compound, symmetry, theory, mean atomic volume [Å³ per atom]
TaCo2Al, Fm-3m, DFT-r2SCAN, 13